zinc-blende BAs, B-site Be, charge state -1 by DFT-r2SCAN → Be off-site displacement Δr 0.00 Å